{"compound": "BaZn2Sn2", "space_group": "I4/mmm", "method": "r2SCAN", "CIELAB lightness L*": 80, "color coordinate a*": -3, "b* value": -2, "chroma in the CIE L*a*b* colour space": 4}
{"compound": "PaHSeBr", "space_group": "R3m", "method": "r²SCAN+rVV10", "CIELAB lightness L*": 54, "color coordinate a*": 0.00, "b* value": -8, "chroma in the CIE L*a*b* colour space": 8}
{"compound": "Ac3SiSe2", "space_group": "Immm", "method": "r²SCAN+rVV10", "CIELAB lightness L*": 56, "color coordinate a*": 0.00, "b* value": -3, "chroma in the CIE L*a*b* colour space": 3}
{"compound": "MnNi5Sb", "space_group": "P4/mmm", "method": "r2SCAN", "CIELAB lightness L*": 84, "color coordinate a*": -1, "b* value": 7, "chroma in the CIE L*a*b* colour space": 7}
{"compound": "Ba5Cd2Sb5F", "space_group": "Cmcm", "method": "r²SCAN+rVV10", "CIELAB lightness L*": 69, "color coordinate a*": 0.00, "b* value": -5, "chroma in the CIE L*a*b* colour space": 5}
{"compound": "barium platinum silicide Ba2Pt3Si5", "space_group": "Ibam", "method": "r2SCAN", "CIELAB lightness L*": 74, "color coordinate a*": 3, "b* value": 4, "chroma in the CIE L*a*b* colour space": 5}
{"compound": "AuInGa2 intermetallic", "space_group": "R3m", "method": "r2SCAN", "CIELAB lightness L*": 91, "color coordinate a*": 1, "b* value": 3, "chroma in the CIE L*a*b* colour space": 3}
{"compound": "BaPdPtIn5 intermetallic", "space_group": "Imm2", "method": "r2SCAN", "CIELAB lightness L*": 84, "color coordinate a*": -1, "b* value": 6, "chroma in the CIE L*a*b* colour space": 6}